DFT results

Se4TaW (space group C2/m, #12), freestanding sheet, 1-layer
functional: r2SCAN+rVV10
electronic density of states near the Fermi level (within about 0.2 eV): 0.510 states/eV per atom

GaAl2P3 (space group P3m1), Zn substituting for Ga, 1 in 4
functional: PET-MAD-S 1.6+D3(BJ) (machine-learned potential)
energy of substitution: 0.80 eV

CdS (cadmium sulphide), (110) slab, approx. thickness 10 Å, O instead of the outermost S
functional: DFT-PBEsol
calculated lowest direct band-gap energy E_dir: 0.720 eV

ordered GaP0.2As0.8 (space group Cm, #8), neutral arsenic vacancy (site 1 of 4), supercell size: 30 atoms
functional: DFT-r2SCAN
average outward breathing displacement of the defect's nearest neighbours: -0.237 Å
maximum change in position of a host atom: 0.327 Å

ordered Zr0.5Ti0.5SiO4 (space group P3, #143)
functional: DFT-HSE06
remark: doubtful: it includes the strain energy of another functional's geometry
ΔH_mix relative to ZrSiO4 (P321) and TiSiO4 (P321): -5.225 meV per atom

CaCoFeP2 (space group I-4m2, #119)
functional: PBE+D2
electronic density of states near the Fermi level (within about 0.2 eV): 0.525 states/eV per atom

TiMoAl10 (space group P312)
functional: DFT (LDA)
remark: doubtful
electronic density of states near the Fermi level (within about 0.4 eV): 0.482 states/eV per atom

LuAgSe2 (space group P212121), (001) surface, 20.1 Å film
functional: DFT-r2SCAN
electron affinity (EA): 4.43 eV

monoclinic LiYO2 (space group P21/c), neutral Li-on-Y antisite, 32-atom cell, from the pure elements
functional: DFT (LDA)
remark: doubtful: it includes the strain energy of another functional's geometry
energy of formation: 9.33 eV

CuSnO2 (space group P4mm), sheet, 2 layers
functional: PBE+D3(BJ)
remark: doubtful
work function φ: 5.17 eV

CdHgIP (space group Pmm2, #25)
functional: PBE+D3(BJ)
remark: doubtful
mean clamped-ion dielectric constant: 8.357
long-wavelength index of refraction (isotropic average): 2.891

Sn2GeSi3N8 (space group Pm), neutral N vacancy (site 7 of 8), 28-atom cell, from the pure elements
functional: rSCAN
remark: doubtful: it includes the strain energy of another functional's geometry
energy of formation: 1.82 eV